Computed values

Within r2SCAN+rVV10, trigonal Mg₂CdAs₂ in P3m1 is found to have an average electron effective mass of 0.22 m_0.
SbSeBr in P3m1 was studied in r2SCAN+rVV10, where its average electron effective mass equals 0.37 m_0.
WS2 in P63/mmc was studied in r2SCAN meta-GGA, where its average electron effective mass equals 0.48 m_0.
Within r2SCAN meta-GGA, triclinic BaTeO₃ in P-1 is found to have an average electron effective mass of 1.51 m_0.
Ge3Te2Se in P3m1 was studied in r2SCAN+D4, where its average electron effective mass equals 0.20 m_0.
Within r2SCAN meta-GGA, Sr2GaSbO6 in I4/m is found to have an average electron effective mass of 0.30 m_0.
cubic RbAu in Pm-3m was studied in r2SCAN+rVV10, where its average electron effective mass equals 0.25 m_0.
Within r2SCAN meta-GGA, orthorhombic InSbO₄ in Cmmm is found to have an average electron effective mass of 0.23 m_0.
Within r2SCAN+rVV10, trigonal CsYTe₂ in P3m1 is found to have an average electron effective mass of 0.56 m_0.
monoclinic HgZnI₄ in P2₁/m was studied in r2SCAN meta-GGA, where its average electron effective mass equals 0.28 m_0.
defect chalcopyrite CdAl₂S₄ in I-4 was studied in r2SCAN meta-GGA, where its average electron effective mass equals 0.30 m_0.
Within r2SCAN+rVV10, CrSeBr in I41md is found to have an average electron effective mass of 0.78 m_0.
Within r2SCAN+rVV10, hexagonal KSnAs in P6₃mc is found to have an average electron effective mass of 0.12 m_0.
Within r2SCAN+rVV10, trigonal GaAsBr in P-3m1 is found to have an average electron effective mass of 0.17 m_0.
Within r2SCAN meta-GGA, orthorhombic RbAgTe in Pnma is found to have an average electron effective mass of 0.14 m_0.
Within r2SCAN+rVV10, CsMgI3 in P63/mmc is found to have an average electron effective mass of 0.54 m_0.
rhombohedral Mg₂NCl in R-3m was studied in r2SCAN+rVV10, where its average electron effective mass equals 0.27 m_0.
rhombohedral BaCN₂ in R-3m was studied in r2SCAN meta-GGA, where its average electron effective mass equals 0.59 m_0.
ZnSb2O6 in P-31m was studied in r2SCAN meta-GGA, where its average electron effective mass equals 0.27 m_0.
orthorhombic Sr₂SnO₄ in Cmce was studied in r2SCAN meta-GGA, where its average electron effective mass equals 0.41 m_0.
orthorhombic Pb₂GaNbO₆ in Amm2 was studied in r2SCAN meta-GGA, where its average electron effective mass equals 1.69 m_0.
Within r2SCAN+rVV10, tetragonal NaMnAs in P4/nmm is found to have an average electron effective mass of 1.37 m_0.
monoclinic Si₆IBr in P2/m was studied in r2SCAN+D4, where its average electron effective mass equals 0.37 m_0.
ilmenite-type ZnGeO₃ was studied in r2SCAN meta-GGA, where its average electron effective mass equals 0.27 m_0.
hexagonal WMo₂Te₆ in P-6m2 was studied in r2SCAN meta-GGA, where its average electron effective mass equals 0.45 m_0.
Within r2SCAN meta-GGA, orthorhombic RbAuS in Cmcm is found to have an average electron effective mass of 0.55 m_0.
tetragonal ThOSe in P4/nmm was studied in r2SCAN meta-GGA, where its average electron effective mass equals 0.50 m_0.
orthorhombic Be₂SbN₃ in Cmc2₁ was studied in r2SCAN meta-GGA, where its average electron effective mass equals 0.35 m_0.
Within r2SCAN meta-GGA, rhombohedral InSeCl in R3m is found to have an average electron effective mass of 0.49 m_0.
Within r2SCAN+rVV10, AgPbOBr in P4/nmm is found to have an average electron effective mass of 0.29 m_0.
InGaS2 in P63mc was studied in r2SCAN+rVV10, where its average electron effective mass equals 0.21 m_0.
monoclinic KNaCdO₂ in C2/c was studied in r2SCAN meta-GGA, where its average electron effective mass equals 0.38 m_0.